ordered MoS0.5SeTe0.5 (space group P3m1), 4 GPa by PBE0 -> computed minimum direct band gap 2.122 eV